First-principles data

W(110)-supported Al6 cluster, most stable structure that is 3D or stands on the surface by r2SCAN+rVV10 => shortest Al-Al distance within the cluster 2.53 Å, shortest distance to a surface W atom 2.52 Å, net Hirshfeld spin moment on the cluster 0.0 μB, adhesion energy against the free cluster frozen in this shape (positive if bound) 15.32 eV